DFT results

## Ba5AuAg4 [P4/mmm, #123]
BEEF-vdW results
density of states within about 0.4 eV of the Fermi energy: 0.837 states/eV per atom